DFT results

According to r²SCAN, Ba$_3$SrAsBiO (space group Imm2, no. 44) has an average electron effective mass of 0.24 m_0.